Calculated properties

cubic Ce6LuGa in Fm-3m was studied in PBEsol, where its formation energy equals -0.03 eV atom⁻¹.